zinc-blende Si$_{0.5}$Ge$_{0.5}$ in F$\bar{4}$3m, No. 216, Hg substitutional on Si, an ordered alloy, charge +1, spin 3/2, about Td symmetry, nucleus: Si with 4 Ge at 2.40 Å, 6.8 Å from the atom with the most spin, mean of 12 alike, the lower in isotropic coupling's size of 2 such | DD-PBE0 on HSE06 geometries (remark: the ground state is unsure; probably depends on the cell's size; sensitive to the k-mesh; the isotropic part lacks core polarization) | ²⁹Si isotropic hyperfine coupling constant: 0.30 MHz | axial spin-dipolar term b of the ²⁹Si A-tensor (A∥ = a$_{iso}$ + 2b): -0.16 MHz
gaseous Ta(OEt)4, name: tetraethoxotantalum | binary-encounter-Bethe (BEB) theory on G0W0 levels//ωB97X-D3(BJ) (remark: not checked against measurements) | σ$_{ion}$ (total, electron impact, 8 eV): 0.314 Å² | σ$_{ion}$ (total, electron impact, 10 eV): 0.659 Å² | σ$_{ion}$ (total, electron impact, 12 eV): 1.93 Å² | σ$_{ion}$ (total, electron impact, 15 eV): 5.29 Å² | σ$_{ion}$ (total, electron impact, 20 eV): 13.1 Å² | σ$_{ion}$ (total, electron impact, 30 eV): 24.6 Å²
zirconium(III) nitride in Fm$\bar{3}$m, No. 225, pure shear stress on the (001) plane in the [100] direction | DFT (r2SCAN) (remark: not checked against measurements) | engineering shear strain at peak shear stress: 30.4 %
LaF$_{3}$ (0001) surface, ligand transfer F* + AlCl(CH3)2 → Cl* + AlF(CH3)2, which hands Cl to a top La atom (originally bonded to 9 F; already with 2 Cl in place of as many F), surface unit cell of 1.33 nm² | RPBE//r2SCAN+rVV10 (remark: not checked against measurements) | adsorption energy of the reactant in the initial state, negative when bound: -0.53 eV | overall reaction energy, separated reactants to separated products: -0.11 eV | ΔE from separated reactants to adsorbed products, prior to desorption: -0.76 eV | product desorption energy: 0.65 eV
indium gallium oxide (amorphous, 2 In per 1 Ga), O atom (bonded to 2 In and 2 Ga; 3.26 Å from the defect) at an O vacancy holding one H (charge -1; as H on metal; the missing O was bonded to 4 In; nearest metals In at 2.0 Å, In at 2.2 Å, In at 2.4 Å, In at 2.6 Å and Ga at 3.4 Å) | HSE06 on r2SCAN geometries (remark: such values missed their lab check; a learned potential made the glass; it may ionize in a larger cell; metals trap two of the electrons, and in HSE06 such forms are almost never as stable as charge +1; includes a lasting rearrangement of the glass) | ¹⁷O quadrupole coupling constant (C_Q): -2.13 MHz
the reaction (CH3)2NNH2* → N(CH3)2* + NH2* on Mo(110) precovered with 2.9 (CH3)3CN per nm², 1.75 nm² cell | harmonic transition-state theory on rev-vdW-DF2 (remark: this method missed its lab check on clean surfaces' barriers; any barrier to entering the layer is left out; may be too fast, as any rise to the separated fragments isn't counted) | log10 of the reactive sticking coefficient at 300 °C, neglecting site blocking by the layer: -3.7
a single Ti adatom at a B step (with a triangular microfacet) of Pd(111) | transition-state theory on r2SCAN+rVV10 with PBEsol's prefactor (remark: this method missed its lab check on barriers; the adatom is metastable, as it's lower once it enters or rearranges the surface; the slab's magnetism may be an artefact; the prefactor is assumed, and may be tenfold off; only a scale, as the barrier is under 3 kT) | exchange rate per path for step descent at 400 °C: 3.5e+11 s⁻¹
reaction Ni(EtCp)2* → Ni(cyclo[C(CHCH3)CHCHCHCH])(EtCp)* + H* on Ni/Si-terminated NiSi(111) precovered with 2.6 H per nm², 1.54 nm² surface supercell | harmonic transition-state theory on RPBE//rev-vdW-DF2 (remark: may be too fast, as any rise to the separated fragments isn't counted) | lg(k$_{fwd}$/s⁻¹) at 200 °C: 5.5 | lg(k$_{fwd}$/s⁻¹) at 300 °C: 7.0 | lg(k$_{fwd}$/s⁻¹) at 400 °C: 8.0
unpassivated (110) face of rutile-structured GeO$_{2}$, ordered monolayer of the thiol C8H18S (R-SH → RS* + H*, R = octyl, H* on a surface anion), molecules packed at 2.8 per nm², 1 to a cell | r2SCAN+rVV10 on rev-vdW-DF2 geometries (remark: not checked against measurements; sensitive to the slab's thickness) | per-molecule reaction energy ΔE$_{r}$ (from the uncoated surface and gaseous reactant, ΔE$_{r}$ < 0 favorable): -2.22 eV
Ir(CH$_{2}$CHCH$_{2}$)$_{3}$* → Ir(CH$_{2}$CHCH$_{2}$)$_{2}$(CH$_{2}$CCH$_{2}$)* + H* on Ir(111) precovered with 3.1 CH$_{2}$CHCH$_{2}$/nm², 1.61 nm² surface supercell | rev-vdW-DF2 (remark: this method missed its lab check on clean surfaces' barriers; it binds differently on the clean surface) | transition-state energy relative to that on the clean surface, both referenced to the gas phase: 0.78 eV
bare (10$\bar{1}$0) facet of hexagonal wurtzite ZnO, N atom (in FN; bonded to F, and to O of the surface) of reacted NF3 (split into FN (on O) and 2 × F (on Zn)), surface coverage 0.75 nm⁻² | r2SCAN ΔSCF on r2SCAN+rVV10 geometries (remark: its lab check passed, but had no case like this; other products may be lower; less sure, as electrons probably drifted into a level that the hole pulls down; functionals disagree widely) | N 1s core ionization energy (relative to the vacuum level of the surface with no adsorbate, calibrated using one experimental peak): 407.80 eV
wurtzite gallium mononitride, Al substitutional on Ga adjacent to a Ca substitutional on Ga, charge -1, atom: N with 1 Al at 1.83 Å, 2 Ga at 1.89 to 1.90 Å and 1 Ca at 2.23 Å, 1.8 Å from the defect | r2SCAN ΔSCF (remark: such values missed their lab check) | E$_{B}$(N 1s) − E$_{B}$(N 1s, perfect crystal): -1.41 eV | initial-state contribution to the N 1s core-level shift relative to the perfect crystal: -1.65 eV | core-hole screening component of the nitrogen 1s XPS chemical shift vs. the defect-free crystal: 0.24 eV